DFT results

tetragonal Fe₈Co (110) in I4/mmm, no. 139, 11.9 Å film
functional: r²SCAN
surface energy: 2.57 J/m²

tetragonal YZrBi (100) in P4/nmm, no. 129, 6.5 Å film
functional: MACE-MPA-0 (machine-learned potential)
surface energy: 1.06 J/m²